r2SCAN+rVV10 predicts that a surface Al atom (bonded to 5 O; 1.1 Å below the adsorbate-free surface's top heavy atom; one of 2 alike) beside reacted NF3 (split into NO (with O from the slab, with no bond to the surface) and 3 × F (on Al)) on clean (0001)-oriented α-Al$_2$O$_3$ surface (coverage 0.73 per nm²) (remark: other products may be lower) has a shortest Al–O bond length of 1.76 Å and a distance from Al to its farthest bonded O neighbor of 1.91 Å.